1. AuGaCl4 [C2/m]: PBE+D3(BJ) average Au-site bond length (6 nearest neighbors) 2.769 Å
2. GeSi2N4 [Pm], -1.5% uniaxial strain along [100]: HSE06@PBE computed energy band gap 5.2 eV
3. Zr3GeO8 [Pmmm], +3% uniaxial strain along [010], other dimensions held: GGA-PBE hole effective mass (harmonic mean over directions) 2.192 m₀, strain energy 11.73 meV/atom, uniaxial normal stress (compression negative) 10.14 GPa
4. WNbTe4, ultrathin sheet, +1% biaxial strain in its plane: GGA-PBEsol mean density of states in a window of roughly ±0.2 eV centred on E_F 0.677 states/eV per atom, strain energy 1.968 meV/atom, mean normal membrane stress (tension positive) 0.937 N/m
5. rock salt LaS [Fm-3m]: GGA-PBE mean density of states in a window of roughly ±0.2 eV centred on E_F 0.586 states/eV per atom, Fermi-surface average of v_F 6.808 10⁵ m/s, Voigt–Reuss–Hill shear modulus 40.72 GPa, Hill-averaged Young's modulus 104.6 GPa, stiffness matrix element C11 192.3 GPa, stiffness matrix element C12 24.96 GPa
6. LaYCo4P4 [C2/m], spins ferromagnetic: r2SCAN+rVV10 net magnetic moment μ 0.3 Bohr magnetons per atom
7. HfSi2N4 [Pm]: PBE0@PBE computed energy band gap 4.4 eV
8. Al6P5As [P-4m2], at 4 GPa: PBE0@PBE computed energy band gap 2.7 eV
9. α-NiS [P63/mmc], started as P-3m1: GGA-PBEsol (remark: doubtful: it includes the strain energy of another functional's geometry) E_f -0.4 eV atom⁻¹; vs experiment: formation enthalpy = -92.8 kJ/mol (NiAs type, 298 K)
10. HfMnPb2Si2 [C2/m]: GGA-PBEsol net magnetic moment μ 0.6 Bohr magnetons per atom
11. CuZn2O3 [I-4m2]: GGA-PBEsol E_f -1.1 eV atom⁻¹
12. ZnTi2P2Cl2 [Cm]: vdW-DF-cx+U mean density of states in a window of roughly ±0.2 eV centred on E_F 0.579 states/eV per atom